Calculated properties

Crystal, System, Theory, Remark, Result
α-cristobalite SiO2 (101) with silanol number αOH = 4.9 nm⁻² (single silanols), "C atom (in a molecule with no bond to the surface; bonded to 2 H and 2 C) of intact adsorbed (3-aminopropyl)triethoxysilane, coverage 0.61 per nm²", r2SCAN ΔSCF on r2SCAN+rVV10 geometries, not checked against measurements, core-level C 1s binding-energy shift (relative to C bonded to 2 H and 2 C in gaseous APTES) 0.46 eV; initial-state part of the C 1s shift (relative to C bonded to 2 H and 2 C in gaseous APTES) 0.99 eV; final-state (screening) part of the C 1s shift (relative to C bonded to 2 H and 2 C in gaseous APTES) -0.53 eV
"Ru(0001), with a quarter layer of O in hcp hollows (2×2)", "C atom (in C8H13Pt; bonded to H, 2 C and Pt; one of 4 alike) of the adsorbed product of the step Pt(MeCp)Me3 → Pt(MeCp)Me2* + Me*, coverage 0.99 per nm²", PBEsol ΔSCF on r2SCAN+rVV10 geometries, not checked against measurements; the product may have lower forms, "core-level C 1s binding-energy shift (relative to C bonded to H, 2 C and Pt in gaseous Pt(MeCp)Me3, 1.43, 1.43 and 2.33 Å from its heavy neighbours, after adding the adsorbate-free surface's work function) -0.28 eV"
bare a-InGaZnO4, "C atom (bonded to H and 2 C) of intact adsorbed hexafluoroacetylacetone (enol), coverage 0.86 per nm²", PBEsol ΔSCF on r2SCAN+rVV10 geometries, "not checked against measurements; one small patch, and a learned potential made the glass; at best metastable, as a reacted form is lower; a bond of the surface opens", ΔEB(C 1s) relative to C bound to H and 2 C in gaseous H(hfac) -1.34 eV
amorphous Al2O3 with 7.2 OH groups/nm², "C atom (in C3H7Cl2Si; bonded to 2 H and 2 C) of reacted Si(nPr)Cl3 (split into C3H7Cl2Si (on O) and Cl (with no bond to the surface)), coverage 0.90 per nm²", PBEsol ΔSCF on r2SCAN+rVV10 geometries, "not checked against measurements; one small patch, and a learned potential made the glass; the surface is metastable, as it has a lower form; other products may be lower", core-level C 1s binding-energy shift (relative to C bonded to 2 H and 2 C in gaseous Si(nPr)Cl3) -0.99 eV
clean CoSi2(111) surface with Si–Co–Si trilayer termination, "C atom (bonded to N and 3 C; C-N 1.49 Å, C-C 1.53 Å) of intact adsorbed SiH2(NHtBu)2, coverage 0.91 per nm²", r2SCAN ΔSCF on r2SCAN+rVV10 geometries, "not checked against measurements; at best metastable, as a reacted form is lower; the hole is probably overscreened in this small cell", "core-level C 1s binding-energy shift (relative to C bonded to N and 3 C in gaseous SiH2(NHtBu)2, after adding the adsorbate-free surface's work function) 0.12 eV; final-state (screening) part of the C 1s shift (relative to C bonded to N and 3 C in gaseous SiH2(NHtBu)2, after adding the adsorbate-free surface's work function) -1.32 eV"
"(OH + H)/Si(100)-(2×1) (one pair per dimer, all OH on one side of the row)", "C atom (in C6H16HfN2; bonded to 3 H and C; one of 2 alike) of the adsorbed product of the step O-H* + O-Hf(NEtMe)3* → (O)2Hf(NEtMe)2* + HNEtMe (earlier: Hf(NEtMe)4 binds at O-H and loses NEtMe as HNEtMe), coverage 0.85 per nm²", r2SCAN ΔSCF on r2SCAN+rVV10 geometries, not checked against measurements; the product may have lower forms, C 1s core-level shift vs. C bound to 3 H and another C in gas-phase TEMAH -0.71 eV; initial-state part of the C 1s shift (relative to C bonded to 3 H and C in gaseous Hf(NEtMe)4) 0.34 eV; final-state (screening) part of the C 1s shift (relative to C bonded to 3 H and C in gaseous Hf(NEtMe)4) -1.05 eV
clean Mo(110), "C atom (in C6H6N; bonded to H and 2 C, and to Mo of the surface; C-C 1.43 to 1.45 Å, C-surface Mo 2.39 Å) of the adsorbed product of the step aniline → NHPh* + H* (aniline dissociates at a bond to H), coverage 0.89 per nm²", RPBE ΔSCF on r2SCAN+rVV10 geometries, not checked against measurements; the product may have lower forms, "C 1s CLS after adding the surface's pre-adsorption work function (ref. C in gas-phase aniline, bonded to H and 2 C, non-H neighbours at 1.39 and 1.40 Å) -0.81 eV"
hydroxylated m-HfO2(-111) with terminal and bridging OH coverages of 2.3 and 2.3 nm⁻², "C atom (bonded to 2 H and 2 C; C-C 1.52 to 1.53 Å) of intact adsorbed BuPO3H2, coverage 0.76 per nm²", HSE06 ΔSCF on r2SCAN+rVV10 geometries, "not checked against measurements; at best metastable, as a reacted form is lower", "core-level C 1s binding-energy shift (relative to C bonded to 2 H and 2 C in gaseous BuPO3H2, 1.52 and 1.52 Å from its heavy neighbours) -1.08 eV"